crystal	symmetry	case	method	substitution energy [eV]
InGa3Al2N6	P-4m2, No. 115	scandium substitutional on indium, 1 in 4	SevenNet-0+D3(BJ) (machine-learned potential)	-3.50